[r²SCAN] orthorhombic HfRhAs (Pnma): imaginary part of the dielectric constant due to interband transitions at 0.5 eV = 28, imaginary part of the dielectric constant due to interband transitions at 0.75 eV = 21, imaginary part of the dielectric constant due to interband transitions at 1 eV = 18, imaginary part of the dielectric constant due to interband transitions at 1.25 eV = 26, imaginary part of the dielectric constant due to interband transitions at 1.5 eV = 33, imaginary part of the dielectric constant due to interband transitions at 2 eV = 25
[r²SCAN] Sr3Al2Si2 (Immm): imaginary part of the dielectric constant due to interband transitions at 0.5 eV = 5.1, imaginary part of the dielectric constant due to interband transitions at 0.75 eV = 6.2, imaginary part of the dielectric constant due to interband transitions at 1 eV = 9.2, imaginary part of the dielectric constant due to interband transitions at 1.25 eV = 9.1, imaginary part of the dielectric constant due to interband transitions at 1.5 eV = 8.1, imaginary part of the dielectric constant due to interband transitions at 2 eV = 12
[r²SCAN] orthorhombic Ti2C (Pnma): imaginary part of the dielectric constant due to interband transitions at 3 eV = 14, imaginary part of the dielectric constant due to interband transitions at 5 eV = 8.2
[r²SCAN] cubic LiPtBe4 (F-43m): imaginary part of the dielectric constant due to interband transitions at 3 eV = 11, imaginary part of the dielectric constant due to interband transitions at 5 eV = 7.3
[r²SCAN] tetragonal SrPdGa3 (I4mm): imaginary part of the dielectric constant due to interband transitions at 0.5 eV = 37, imaginary part of the dielectric constant due to interband transitions at 0.75 eV = 24, imaginary part of the dielectric constant due to interband transitions at 1 eV = 36, imaginary part of the dielectric constant due to interband transitions at 1.25 eV = 41, imaginary part of the dielectric constant due to interband transitions at 1.5 eV = 40, imaginary part of the dielectric constant due to interband transitions at 2 eV = 13
[r²SCAN] triclinic Ni3AlGe (P-1): imaginary part of the dielectric constant due to interband transitions at 0.5 eV = 70, imaginary part of the dielectric constant due to interband transitions at 0.75 eV = 63, imaginary part of the dielectric constant due to interband transitions at 1 eV = 36, imaginary part of the dielectric constant due to interband transitions at 1.25 eV = 27, imaginary part of the dielectric constant due to interband transitions at 1.5 eV = 23, imaginary part of the dielectric constant due to interband transitions at 2 eV = 16
[r²SCAN] monoclinic Mg2RuGe2 (C2/m): imaginary part of the dielectric constant due to interband transitions at 0.5 eV = 59, imaginary part of the dielectric constant due to interband transitions at 0.75 eV = 37, imaginary part of the dielectric constant due to interband transitions at 1 eV = 27, imaginary part of the dielectric constant due to interband transitions at 1.25 eV = 21, imaginary part of the dielectric constant due to interband transitions at 1.5 eV = 18, imaginary part of the dielectric constant due to interband transitions at 2 eV = 15
[r²SCAN] MgFe4P12 (Im-3): imaginary part of the dielectric constant due to interband transitions at 3 eV = 18, imaginary part of the dielectric constant due to interband transitions at 5 eV = 18
[r²SCAN] trigonal Ti3NbC2P2 (P3m1): imaginary part of the dielectric constant due to interband transitions at 3 eV = 16, imaginary part of the dielectric constant due to interband transitions at 5 eV = 11
[r2SCAN+rVV10] PdTeSe4 (C2/m): imaginary part of the dielectric constant due to interband transitions at 3 eV = 19, imaginary part of the dielectric constant due to interband transitions at 5 eV = 3.8
[r²SCAN] tetragonal Nb3Mo4 (I4/mmm): imaginary part of the dielectric constant due to interband transitions at 0.5 eV = 44, imaginary part of the dielectric constant due to interband transitions at 0.75 eV = 47, imaginary part of the dielectric constant due to interband transitions at 1 eV = 32, imaginary part of the dielectric constant due to interband transitions at 1.25 eV = 27, imaginary part of the dielectric constant due to interband transitions at 1.5 eV = 31, imaginary part of the dielectric constant due to interband transitions at 2 eV = 27
[r²SCAN] SrAcGa3 (Cmcm): imaginary part of the dielectric constant due to interband transitions at 0.5 eV = 20, imaginary part of the dielectric constant due to interband transitions at 0.75 eV = 21, imaginary part of the dielectric constant due to interband transitions at 1 eV = 22, imaginary part of the dielectric constant due to interband transitions at 1.25 eV = 21, imaginary part of the dielectric constant due to interband transitions at 1.5 eV = 17, imaginary part of the dielectric constant due to interband transitions at 2 eV = 18
[r²SCAN] trigonal Mg6RhAu2 (P-3m1): imaginary part of the dielectric constant due to interband transitions at 0.5 eV = 72, imaginary part of the dielectric constant due to interband transitions at 0.75 eV = 59, imaginary part of the dielectric constant due to interband transitions at 1 eV = 22, imaginary part of the dielectric constant due to interband transitions at 1.25 eV = 17, imaginary part of the dielectric constant due to interband transitions at 1.5 eV = 18, imaginary part of the dielectric constant due to interband transitions at 2 eV = 18
[r²SCAN] monoclinic Ba2Ir2Ge2B (C2/m): imaginary part of the dielectric constant due to interband transitions at 0.5 eV = 6.8, imaginary part of the dielectric constant due to interband transitions at 0.75 eV = 12, imaginary part of the dielectric constant due to interband transitions at 1 eV = 17, imaginary part of the dielectric constant due to interband transitions at 1.25 eV = 17, imaginary part of the dielectric constant due to interband transitions at 1.5 eV = 13, imaginary part of the dielectric constant due to interband transitions at 2 eV = 10
[r²SCAN] rhombohedral Mg4Pd2PtAu (R-3m): imaginary part of the dielectric constant due to interband transitions at 3 eV = 6.8, imaginary part of the dielectric constant due to interband transitions at 5 eV = 3.3
[r²SCAN] CaCoGe3 (I4mm): imaginary part of the dielectric constant due to interband transitions at 3 eV = 13, imaginary part of the dielectric constant due to interband transitions at 5 eV = 8.9
[r²SCAN] rhombohedral ScHf2Rh4Zn (R-3m): imaginary part of the dielectric constant due to interband transitions at 3 eV = 11, imaginary part of the dielectric constant due to interband transitions at 5 eV = 16
[r²SCAN] orthorhombic BaSi (Cmcm): imaginary part of the dielectric constant due to interband transitions at 3 eV = 13, imaginary part of the dielectric constant due to interband transitions at 5 eV = 6.6
[r²SCAN] Y2ON (C2/c): imaginary part of the dielectric constant due to interband transitions at 3 eV = 0.35, imaginary part of the dielectric constant due to interband transitions at 5 eV = 2.8
[r²SCAN] hexagonal Sc3ZnGa3Ge2 (P-62m): imaginary part of the dielectric constant due to interband transitions at 0.5 eV = 26, imaginary part of the dielectric constant due to interband transitions at 0.75 eV = 36, imaginary part of the dielectric constant due to interband transitions at 1 eV = 33, imaginary part of the dielectric constant due to interband transitions at 1.25 eV = 42, imaginary part of the dielectric constant due to interband transitions at 1.5 eV = 41, imaginary part of the dielectric constant due to interband transitions at 2 eV = 24
[r²SCAN] cubic HfAgAuZn (F-43m): imaginary part of the dielectric constant due to interband transitions at 0.5 eV = 2.0, imaginary part of the dielectric constant due to interband transitions at 0.75 eV = 31, imaginary part of the dielectric constant due to interband transitions at 1 eV = 37, imaginary part of the dielectric constant due to interband transitions at 1.25 eV = 31, imaginary part of the dielectric constant due to interband transitions at 1.5 eV = 25, imaginary part of the dielectric constant due to interband transitions at 2 eV = 11
[r²SCAN] monoclinic AgGa5Al4 (C2/m): imaginary part of the dielectric constant due to interband transitions at 0.5 eV = 137, imaginary part of the dielectric constant due to interband transitions at 0.75 eV = 99, imaginary part of the dielectric constant due to interband transitions at 1 eV = 80, imaginary part of the dielectric constant due to interband transitions at 1.25 eV = 65, imaginary part of the dielectric constant due to interband transitions at 1.5 eV = 50, imaginary part of the dielectric constant due to interband transitions at 2 eV = 30
[r²SCAN] hexagonal ErCuIn (P-62m): imaginary part of the dielectric constant due to interband transitions at 0.5 eV = 23, imaginary part of the dielectric constant due to interband transitions at 0.75 eV = 42, imaginary part of the dielectric constant due to interband transitions at 1 eV = 36, imaginary part of the dielectric constant due to interband transitions at 1.25 eV = 31, imaginary part of the dielectric constant due to interband transitions at 1.5 eV = 30, imaginary part of the dielectric constant due to interband transitions at 2 eV = 15
[r²SCAN] Zr3Pd2Al (P4/mmm): imaginary part of the dielectric constant due to interband transitions at 0.5 eV = 73, imaginary part of the dielectric constant due to interband transitions at 0.75 eV = 64, imaginary part of the dielectric constant due to interband transitions at 1 eV = 40, imaginary part of the dielectric constant due to interband transitions at 1.25 eV = 25, imaginary part of the dielectric constant due to interband transitions at 1.5 eV = 25, imaginary part of the dielectric constant due to interband transitions at 2 eV = 16